Simulation summary

ordered Ta<sub>0.5</sub>Nb<sub>0.5</sub>SSe, two-dimensional (2D) nanosheet
functional: LDA
density of states within about 0.2 eV of the Fermi level: 0.529 states/eV per atom

NiRhAl3 (P3m1)
functional: PBE
density of states within about 0.2 eV of the Fermi level: 0.408 states/eV per atom

HfSiC<sub>2</sub> (#187)
functional: rev-vdW-DF2
density of states within about 0.2 eV of the Fermi level: 0.187 states/eV per atom
mean Fermi velocity: 4.742 10⁵ m/s

Ti<sub>2</sub>IrCo<sub>2</sub>Al (#38)
functional: PBE
density of states within about 0.2 eV of the Fermi level: 0.735 states/eV per atom